Calculated properties

Formula & Symmetry & System & Functional & Density of states within about 0.4 eV of the Fermi level [states/eV per atom] \\
\hline
Sn₂Ti₃Zr₃Si & P6̄2m, hexagonal & Hf substitutional on Zr, 1-in-9 replacement & DFT (PBEsol) & 0.650 \\